Calculated properties

Al₂RuTi in F4̄3m, No. 216, Zr substituting for Ti (ZrTi), substitution level 1/16 | DFT-PBEsol | ΔE_sub 0.31 eV
PtS in P4₂/m, No. 84, Sb substituting for Pt (SbPt) (site 2 of 3), substitution level 1/16 | DFT-PBEsol | ΔE_sub 1.10 eV
CrO₂Sn in P6₃/mmc, No. 194, Bi substituting for Sn (BiSn), substitution level 1/8 | DFT-HSE06 (remark: doubtful: it includes the strain energy of another functional's geometry) | ΔE_sub 0.67 eV
Sr2Au4Ga3Ge in C222, Zn substituting for Ga (4-fold site), 1 in 9 | DFT-PBEsol (remark: doubtful: it relaxed to a cell whose proportions differ from the given one's by over 8%) | ΔE_sub 0.20 eV
CaSn2Br6 in C2/m, Ga substituting for Sn, 1 in 6 | vdW-DF3-opt2 (remark: doubtful: it includes the strain energy of another functional's geometry) | ΔE_sub 0.89 eV
macedonite (O₃PbTi), Ru substituting for Pb (RuPb), substitution level 1/8 | DFT-r2SCAN | ΔE_sub 3.09 eV
MnAgIn2Se4 in I-42m, Sb substituting for Se, 1 in 16 | DFT-PBEsol | ΔE_sub 0.75 eV
AlGa₇N₅P₃ in Pm, No. 6, As substituting for N (AsN) (site 1 of 5), substitution level 1/10 | SevenNet-l3i5 (machine-learned potential) | ΔE_sub 1.01 eV
TiVW4N6 in Pm, C substituting for N (site 4 of 6), 1 in 12 | DFT-HSE06 | ΔE_sub 0.01 eV
FeNNi₂Pd in P4/mmm, No. 123, P substituting for N (PN), substitution level 1/6 | DFT (LDA) (remark: doubtful: it includes the strain energy of another functional's geometry) | ΔE_sub 1.73 eV
AlNb₆V in Pm3̄, No. 200, Mo substituting for vanadium (Mo_V), substitution level 1/4 | DFT-r2SCAN | ΔE_sub -0.15 eV
rhombohedral As₂Te₃, Ca substituting for Te (CaTe) (6-fold site), substitution level 1/21 | r2SCAN+D3(BJ) | ΔE_sub -1.47 eV